DFT results

With HISS, we obtain for a Ga dangling bond (backed by two As and one O) with Mg in place of the Ga near the interface of Al2O3 on cation-terminated In0.5Ga0.5As(001) (distance into In0.5Ga0.5As from interface 1: 0.4 Å (upper cation-terminated (001) face of In0.5Ga0.5As, Al2O3 overlayer)) (remark: one site in one model; shallow levels aren't counted) a charge state stable throughout the band gap of In0.5Ga0.5As of 0.00 e.